Simulation summary

## MoVC2, (10-10) film, about 10 Å thick, with Si for the outermost C
HISS results
theoretical band gap: 0.00 eV